Calculated properties

We ran r2SCAN+rVV10 on a bilayer of GaSe-type GaInS2 (S-Ga-In-S from the bottom) sliding from AbbA BccB to AbbA CaaC stacking (sites lettered from the bottom, anions in capitals) (remark: not checked against measurements) and found that its magnitude of the electrostatic potential step across a lone GaSe-type GaInS2 layer on this lattice is 0.405 V, its change in the potential step ΔV = V(vacuum above) − V(vacuum below) is -0.2 mV, its switchable 2D polarisation (half the magnitude of the change in vertical dipole per unit area) is 0.001 pC/m, its interlayer binding energy (in AbbA BccB stacking) is 15.28 meV/Å², its sliding barrier (out of AbbA BccB stacking) is 17.02 meV per unit cell and its sliding barrier per area (out of AbbA BccB stacking) is 1.429 meV/Å².